First-principles data

1. amorphous SiO2 with 4.1 OH per nm², reaction [C4H10O3P]* + Mo(cht)(CO)3 → [C4H10O3P]Mo(cht)(CO)2* + CO (Mo(cht)(CO)3 = tricarbonyl(cycloheptatriene)molybdenum) at a full inhibitor layer of butylphosphonic acid (bound by BuPO3H2 + OH* → PC4H10O3* + H2O; 3.4 per nm²), less one molecule per cell,, 1.45 nm² cell: r2SCAN+rVV10 (remark: an unconfirmed saddle; one patch of a glass that a learned potential made; the slab has a lower form) reacting Mo-O distance at the transition state 2.31 Å, reacting Mo-C distance at the transition state 2.63 Å
2. clean W(110), reaction [C4H7O]* + MoOCl4 → Cl* + [C4H7O]MoOCl3* at a full inhibitor layer of butanal (bound by butanal → C4H7O* + ½ H2; 4.0 per nm²), 1.48 nm² cell: r2SCAN+rVV10 reacting Mo-O distance at the transition state 3.24 Å, reacting Mo-Cl distance at the transition state 2.40 Å, reacting Cl-W distance at the transition state 3.38 Å
3. amorphous Al2O3 with 7.2 OH per nm², reaction [CH3O3S]* + Mo(CO)6 → [CH3O3S]Mo(CO)5* + CO at a full inhibitor layer of methanesulfonic acid (bound by MeSO3H + OH* → CH3SO3* + H2O; 3.6 per nm²), less one molecule per cell,, 1.11 nm² cell: r2SCAN+rVV10 (remark: one patch of a glass that a learned potential made; the slab has a lower form) reacting Mo-O distance at the transition state 2.75 Å, reacting Mo-C distance at the transition state 2.89 Å
4. bare Mo(110), reaction [CH3O3S]* + MoO2Cl2 → Cl* + [CH3O3S]MoO2Cl* at a full inhibitor layer of methanesulfonic acid (bound by MeSO3H → CH3SO3* + ½ H2; 5.9 per nm²), 1.54 nm² cell: r2SCAN+rVV10 reacting Mo-O distance at the transition state 2.52 Å, reacting Mo-Cl distance at the transition state (shorter of two) 2.45 Å, reacting Mo-Cl distance at the transition state (longer of two) 4.03 Å
5. amorphous Si3N4 with 4.3 NH2 and 4.3 NH per nm², reaction [C2F3O2]* + Mo(CO)6 → [C2F3O2]Mo(CO)5* + CO at a full inhibitor layer of CF3COOH (bound by CF3COOH + NH2* → C2O2F3* + NH3; 3.4 per nm²), 1.16 nm² cell: r2SCAN+rVV10 (remark: one patch of a glass that a learned potential made; the slab has a lower form) reacting Mo-O distance at the transition state 2.70 Å, reacting Mo-C distance at the transition state 2.85 Å
6. bare TiN(100) surface, reaction [C5H7O2]* + MoOF4 → F* + [C5H7O2]MoOF3* at a full inhibitor layer of acetylacetone (enol) (bound by Hacac → C5H7O2* + ½ H2; 3.4 per nm²), 1.78 nm² cell: r2SCAN+rVV10 reacting Mo-O distance at the transition state 2.14 Å, reacting F-Ti distance at the transition state 1.84 Å, reacting Mo-F distance at the transition state 2.85 Å